Hf3Si2 [P4/mbm] by r²SCAN => lattice constant a 6.991 Å, lattice constant c 3.659 Å, density 10.99 g/cm³, mean distance to the nearest neighbour 2.619 Å, mean distance from Hf to its 4 nearest neighbours 2.758 Å; vs experiment: a = 7 Å (U3Si2 type), density = 10.92 g/cm³ (U3Si2 type)
Ru2NiCuAl2 [P4mm, no. 99] by r²SCAN => lattice constant a 2.952 Å, lattice constant c 8.625 Å
Na3Sr2CaSb2Bi [Amm2, no. 38] by PBEsol => lattice constant a 4.800 Å, lattice constant b 13.94 Å, lattice constant c 8.198 Å, density 4.459 g/cm³, mean distance to the nearest neighbour 3.205 Å, shortest distance between two atoms 3.094 Å
CaScAu4, (110)-oriented slab, with a thickness of about 10 Å by PBEsol => lattice constant a 5.065 Å, lattice constant b 8.921 Å, mean distance to the nearest neighbour 2.846 Å, height between the outermost atoms 8.277 Å
Y2HfPt3Si4 [P-4m2, no. 115], Ni_{Pt} (8-fold site), 1 out of 9 by r²SCAN => lattice constant a 4.121 Å, lattice constant c 10.57 Å, mean distance from the doped site to its 8 nearest neighbours 2.729 Å, change in volume per atom -0.582 %
wurtzite-stannite Cu2CdGeS4, Hg_{Cd}, with 12.5% mercury by HSE06 => lattice constant a 7.738 Å, lattice constant b 6.592 Å, lattice constant c 6.325 Å, mean distance from the doped site to its 4 nearest neighbours 2.563 Å, change in volume per atom 0.086 %
chalcopyrite CdSnP2 by PBEsol => lattice constant a 5.887 Å, lattice constant c 11.57 Å; vs experiment: a = 5.9 Å
Cu6NbWTe8 [P-4m2, no. 115] by r²SCAN => lattice constant a 8.368 Å, lattice constant c 5.949 Å